Compound, System, Theory, Remark, Segregation energy from its most stable site in bulk Rh (negative if bound) [eV]
B diffusion along the coherent interface of Rh(111) with Ru(0001), "matched at 1:1 surface cells, rotated by 0°, Ru strained by -0.6% and -0.6%", DFT-PBEsol, the same calculation in r2SCAN missed its lab check; an idealized interface, -0.07
Ru diffusion along the Σ11 (113)[1-10] symmetric tilt grain boundary in fcc Rh, -, DFT (r2SCAN), this method missed its lab check; not relaxed in its magnetic state, -0.01
"diffusion of As along the Rh(111)–α-Al₂O₃(0001) coincidence boundary, Al₂O₃ being Al-terminated", "3:1 coincidence cell, rotation angle 30°, Al₂O₃ strained by -2.2% and -2.2%", RPBE, the same calculation in r2SCAN missed its lab check; an idealized interface; the cell's two interfaces act on each other across the thin layer, -0.60
"Ru hopping along the Rh/TiN coincidence interface (Rh(111) ∥ TiN(111), Ti-terminated)", "16:13 coincidence cell, rotation angle 13.9°, TiN strained by -0.4% and -0.4%", DFT (r2SCAN), "this method missed its lab check; an idealized interface; metastable, as the host can rebuild around the defect; not relaxed in its magnetic state", 0.10